Simulation summary

| crystal | space group | functional | result |
|---|---|---|---|
| hexagonal HfB2 | - | DFT (r2SCAN) | averaged Hf self-IFC 336 N/m; averaged B self-IFC 265 N/m |
| Cr3Rh | Pm-3n | DFT (r2SCAN) | averaged Cr self-IFC 129 N/m; averaged Rh self-IFC 158 N/m |
| Ga3Ru | P42/mnm | DFT (r2SCAN) | averaged Ru self-IFC 299 N/m; averaged Ga self-IFC 122 N/m |
| Bi2Pt4Ti3Sb2 | I-42m | DFT (r2SCAN) | averaged Ti self-IFC 155 N/m; averaged Pt self-IFC 187 N/m; averaged Bi self-IFC 158 N/m; averaged Sb self-IFC 190 N/m |
| MgO | Ibam | DFT (r2SCAN) | averaged Mg self-IFC 208 N/m; averaged O self-IFC 209 N/m |
| AlPtO4 | I41md | DFT (r2SCAN) | averaged Pt self-IFC 774 N/m; averaged Al self-IFC 258 N/m; averaged O self-IFC 289 N/m |
| rhombohedral SbI3 | R-3 | r2SCAN+rVV10 | averaged Sb self-IFC 85 N/m; averaged I self-IFC 47 N/m |
| KNO3 phase IV | - | DFT (r2SCAN) | averaged K self-IFC 37 N/m; averaged N self-IFC 944 N/m; averaged O self-IFC 372 N/m |